crystal	system	theory	remark	ground-state q$_{Bader}$(Hf) [e]	atoms-in-molecules (AIM) charge on Hf with the core vacancy present and its charge counted [e]
aminated monoclinic HfO$_{2}$(001) with 3.8 × 10¹⁴ cm⁻² bridging NH$_{2}$ and 3.8 × 10¹⁴ cm⁻² bridging OH	surface Hf atom (bonded to 5 O and N, and to O of the adsorbate; 1.3 Å below the adsorbate-free surface's top heavy atom) beside intact adsorbed acetic acid, at a coverage of 0.95/nm²	r2SCAN on r2SCAN+rVV10 geometries	the surface is metastable, as it has a lower form; at best metastable, as a reacted form is lower; a bond of the surface opens	2.61	2.75